Computed values

TiAl3 in I4/mmm, F trapped at a vacancy of Ti, F next to 3 Al by r2SCAN+rVV10 on rescaled r2SCAN geometries (remark: not checked against measurements) => interstitial F–vacancy binding energy without zero-point correction (positive = attractive) 1.63 eV, Eb(F–vacancy) for interstitial F (positive = bound, incl. r²SCAN ZPE) 1.65 eV
cubic AuAl2 in Fm-3m, F bound to the Al vacancy, F next to 1 Al by PBEsol on rescaled r2SCAN geometries (remark: not checked against measurements) => interstitial F–vacancy binding energy without zero-point correction (positive = attractive) 0.89 eV
orthorhombic Ni2Si in Pnma, F bound to the Si vacancy, F next to 10 Ni by PBEsol on rescaled r2SCAN geometries (remark: not checked against measurements) => interstitial F–vacancy binding energy without zero-point correction (positive = attractive) 2.18 eV, Eb(F–vacancy) for interstitial F (positive = bound, incl. r²SCAN ZPE) 2.21 eV